Crystal, System, Functional, CQ(⁶⁷Zn) [MHz], Integrated spin magnetization in the atom's Voronoi volume [electrons]
OZn, "defect pair of a Zn vacancy and a Cu dopant on a Zn site, charge -1, spin 1, about Cs symmetry, nucleus: Zn with 4 O at 1.94 to 1.99 Å, 3.21 Å from the atom with the most spin, mean of 2 alike", PBEsol on HSE06 geometries, 7.57, 0.015